DFT results

r2SCAN+rVV10 gives a cluster of 3 Pt atoms on a MoTe2 monolayer (non-reacted adsorption configuration) (remark: this method missed its lab check) an energy of the heaped or upright form less the flat-lying form of 0.05 eV.
RPBE predicts that 5-atom zinc cluster on the (111) surface of rhodium (non-reacted adsorption configuration) (remark: the same calculation in r2SCAN+rVV10 missed its lab check; a larger cell may hold a lower, longer shape) has an energy of the heaped or upright form less the flat-lying form of 0.54 eV.
r2SCAN+rVV10 predicts that Nb ad-cluster of 6 atoms on a freestanding MoS2 sheet one layer thick, lacking one in 16 of its top S atoms (non-reacted adsorption configuration) (remark: this method missed its lab check; rests on an intact structure that is metastable against reacting with the surface; the flat form isn't level) has an energy of the heaped or upright form less the flat-lying form of -1.44 eV.
DFT (PBEsol) gives Ta6 cluster adsorbed on clean RuAl(110) (non-reacted adsorption configuration) (remark: the same calculation in r2SCAN+rVV10 missed its lab check) an energy of the heaped or upright form less the flat-lying form of 0.52 eV.
r2SCAN+rVV10 predicts that Au2 cluster adsorbed on clean NiAl(110) (non-reacted adsorption configuration) (remark: this method missed its lab check) has an energy of the heaped or upright form less the flat-lying form of 1.72 eV.
DFT (PBEsol) gives Zn_5 on hydroxylated monoclinic HfO2(-111), terminal OH density 2.3 nm⁻², bridging OH density 2.3 nm⁻² (non-reacted adsorption configuration) (remark: the same calculation in r2SCAN+rVV10 missed its lab check; the flat form isn't level) an energy of the heaped or upright form less the flat-lying form of -0.71 eV.
HSE06+D3(BJ)//r2SCAN+rVV10 gives Fe_4 on low-temperature (α) cristobalite SiO2(101), 4.9 F·nm⁻² (non-reacted adsorption configuration) (remark: the same calculation in r2SCAN+rVV10 missed its lab check; rests on an intact structure that is metastable against reacting with the surface) an energy of the heaped or upright form less the flat-lying form of -0.56 eV.
DFT (PBEsol) gives a 3-atom Co cluster on the β-Si3N4(10-10) surface terminated by 4.5 NH2 and 4.5 NH per nm² (non-reacted adsorption configuration) (remark: the same calculation in r2SCAN+rVV10 missed its lab check; may include a change of the surface itself; an atom lies within the surface; the flat form isn't level) an energy of the heaped or upright form less the flat-lying form of 0.19 eV.
RPBE gives 4-atom tin cluster on the (111) surface of iridium (non-reacted adsorption configuration) (remark: the same calculation in r2SCAN+rVV10 missed its lab check) an energy of the heaped or upright form less the flat-lying form of 1.74 eV.
r2SCAN+rVV10 predicts that a 6-atom niobium cluster on the bare (110) surface of rutile TiO2 (non-reacted adsorption configuration) (remark: this method missed its lab check; rests on an intact structure that is metastable against reacting with the surface; depends on the slab's thickness) has an energy of the heaped or upright form less the flat-lying form of -0.22 eV.
DFT (PBEsol) predicts that Pd_6 on clean distorted-cubic TaN(100) (non-reacted adsorption configuration) (remark: the same calculation in r2SCAN+rVV10 missed its lab check; rests on an intact structure that is metastable against reacting with the surface; a soft, vacancy-free slab, unlike the real crystal) has an energy of the heaped or upright form less the flat-lying form of 0.40 eV.
r2SCAN+rVV10 gives a cluster of 6 Ag atoms on a MoSe2 monolayer (non-reacted adsorption configuration) (remark: this method missed its lab check; the flat form isn't level) an energy of the heaped or upright form less the flat-lying form of -0.28 eV.
rev-vdW-DF2 gives a 5-atom Pd cluster on bare Si(100), with buckled dimers (p(2×2)) (unreacted with the surface) (remark: the same calculation in r2SCAN+rVV10 missed its lab check; an atom lies within the surface; rests on an intact structure that is metastable against reacting with the surface; the flat form isn't level) an energy of the heaped or upright form less the flat-lying form of 0.23 eV.
DFT (PBEsol) predicts that niobium cluster (n = 4) on a bare TiN(111) substrate with an titanium-terminated surface (non-reacted adsorption configuration) (remark: the same calculation in r2SCAN+rVV10 missed its lab check; includes a change of the slab's own moment; the slab's magnetism may be an artefact) has an energy of the heaped or upright form less the flat-lying form of 1.43 eV.
DFT (PBEsol) gives a cluster of 3 Fe atoms on a WS2 monolayer (non-reacted adsorption configuration) (remark: the same calculation in r2SCAN+rVV10 missed its lab check; rests on an intact structure that is metastable against reacting with the surface; the flat form isn't level) an energy of the heaped or upright form less the flat-lying form of 0.34 eV.
rev-vdW-DF2 predicts that Ru_5 on clean monoclinic WO3(001) (non-reacted adsorption configuration) (remark: the same calculation in r2SCAN+rVV10 missed its lab check; an atom lies within the surface; the flat form isn't level) has an energy of the heaped or upright form less the flat-lying form of -1.06 eV.
r2SCAN+rVV10 predicts that Mo_6/α-MoO3(010) (clean surface) (non-reacted adsorption configuration) (remark: this method missed its lab check; an atom lies within the surface; a larger cell may hold a lower, longer shape) has an energy of the heaped or upright form less the flat-lying form of -0.59 eV.
DFT (PBEsol) predicts that Ir_6 on clean monoclinic ZrO2(-111) (non-reacted adsorption configuration) (remark: the same calculation in r2SCAN+rVV10 missed its lab check) has an energy of the heaped or upright form less the flat-lying form of -0.40 eV.
r2SCAN+rVV10 gives Mo3 cluster adsorbed on clean IrO2(110) (non-reacted adsorption configuration) (remark: this method missed its lab check; may include a change of the surface itself; rests on an intact structure that is metastable against reacting with the surface; the program warned about an electronic state; the thin slab distorts) an energy of the heaped or upright form less the flat-lying form of 3.62 eV.
r2SCAN+rVV10 gives a 6-atom Mg cluster on bare GaAs(110) (unreacted with the surface) (remark: this method missed its lab check; the flat form isn't level) an energy of the heaped or upright form less the flat-lying form of 0.67 eV.
r2SCAN+rVV10 predicts that a 6-atom Zn cluster on Co(0001) (unreacted with the surface) (remark: this method missed its lab check; a larger cell may hold a lower, longer shape) has an energy of the heaped or upright form less the flat-lying form of 0.20 eV.
r2SCAN+rVV10 predicts that Nb3 cluster adsorbed on clean AlN(10-10) (non-reacted adsorption configuration) (remark: this method missed its lab check; the flat form isn't level) has an energy of the heaped or upright form less the flat-lying form of 1.67 eV.
r2SCAN+rVV10 predicts that Ag_5 cluster on clean Si-Co-Si-trilayer-terminated CoSi2(111) (non-reacted adsorption configuration) (remark: this method missed its lab check) has an energy of the heaped or upright form less the flat-lying form of 0.61 eV.
HSE06+D3(BJ)//r2SCAN+rVV10 gives Zn_4 on clean Ge(100)-p(2×2) with buckled dimers (non-reacted adsorption configuration) (remark: the same calculation in r2SCAN+rVV10 missed its lab check; may include a change of the surface itself) an energy of the heaped or upright form less the flat-lying form of 0.72 eV.
r2SCAN+rVV10 gives Sn4 cluster adsorbed on clean TaC(100) (non-reacted adsorption configuration) (remark: this method missed its lab check) an energy of the heaped or upright form less the flat-lying form of 0.57 eV.
DFT (PBEsol) predicts that Mg_4 cluster on Ru(0001) fully covered with H occupying the fcc hollow sites (non-reacted adsorption configuration) (remark: the same calculation in r2SCAN+rVV10 missed its lab check) has an energy of the heaped or upright form less the flat-lying form of 1.06 eV.
r2SCAN+rVV10 predicts that a cluster of 4 Zn atoms on Mo(110) precovered with 0.5 ML of O at threefold sites in a (2×1) pattern (non-reacted adsorption configuration) (remark: this method missed its lab check; a larger cell may hold a lower, longer shape; rests on an intact structure that is metastable against reacting with the surface; the flat form isn't level) has an energy of the heaped or upright form less the flat-lying form of 0.18 eV.
r2SCAN+rVV10 predicts that 6-atom Mn nanocluster on adsorbate-free beta-Mo2N(001) (non-reacted adsorption configuration) (remark: this method missed its lab check; rests on an intact structure that is metastable against reacting with the surface; the slab's magnetism may be an artefact) has an energy of the heaped or upright form less the flat-lying form of 0.73 eV.
HSE06+D3(BJ)//r2SCAN+rVV10 gives a 2-atom Sn cluster on monolayer 1T-SnS2 (unreacted with the surface) (remark: the same calculation in r2SCAN+rVV10 missed its lab check) an energy of the heaped or upright form less the flat-lying form of 1.26 eV.
RPBE predicts that manganese cluster (n = 6) on a bare WC(0001) substrate with an tungsten-terminated surface (non-reacted adsorption configuration) (remark: the same calculation in r2SCAN+rVV10 missed its lab check; a larger cell may hold a lower, longer shape; the heaped form may be barely stable, or a saddle) has an energy of the heaped or upright form less the flat-lying form of 0.77 eV.
DFT (PBEsol) predicts that a 1T-HfS2-monolayer-supported Mg2 cluster (non-reacted adsorption configuration) (remark: the same calculation in r2SCAN+rVV10 missed its lab check) has an energy of the heaped or upright form less the flat-lying form of 0.58 eV.
rev-vdW-DF2 gives a 4-atom Re cluster on hydroxylated α-Al2O3(0001), with 15.3 bridging OH per nm² (unreacted with the surface) (remark: the same calculation in r2SCAN+rVV10 missed its lab check; the flat form isn't level) an energy of the heaped or upright form less the flat-lying form of -0.24 eV.